Simulation summary

Q: What does PBEsol give for GaAlP₂ [P3m1] (ε_biax = +2% in the (0001) plane) (remark: without LO-TO splitting)?
A: The highest phonon wavenumber at q = 0 (without LO–TO splitting) is 417 cm-1.

Task: estimate the PET-OMAD-S (machine-learned potential) result for Cu₃AgTiTe₄ [I222] (ε_biax = -2.4% in the (001) plane).
Answer: atomic volume 23.7 Å³ per atom

Q: What does PBEsol give for silver bismuth sulfide (AgBiS₂) [P4mm] (remark: without LO-TO splitting)?
A: The highest phonon wavenumber at q = 0 (without LO–TO splitting) is 281 cm-1.

Q: What does TPSS give for NiB₂SiO₆ [R-3]?
A: The maximum spin magnetic moment on a single atom is 1.668 Bohr magnetons.

Q: What does PBEsol+SOC give for MnInAl₂ [I4/mmm]?
A: The total magnetic moment per atom is 0.48 μB/atom.

Q: What does HSE06 give for BeCd4Se5 [I-4]?
A: The calculated direct gap Eg,dir is 1.943 eV and the directionally averaged hole effective mass (harmonic mean) is 0.304 m_e.

Task: estimate the AM05 result for Mg₂NiAl [P6₃/mmc] (ε_[1-100] = -0.75%, uniaxial).
Answer: DOS within ~0.2 eV of EF 0.335 states/eV per atom

Q: What does BEEF-vdW give for Ta₂Sn₃Te₁₀ [P-3m1] (ε_biax = +3% in the (0001) plane)?
A: The DOS within ~0.4 eV of EF is 0.590 states/eV per atom.